{"formula": "V_O defect in the vicinity of the interface between Al₂O₃ and the In-terminated (001) surface of InP", "case": "5.8 Å into the amorphous Al2O3 from interface 1, the upper cation-terminated (001) face of InP against Al2O3, at a site bonded to 3 Al", "xc": "HISS", "remark": "one site in one model; one charge is only metastable; the same calculation in HSE06 missed its lab check", "E(+1/0) − E_V, with E_V of InP [eV]": 2.12}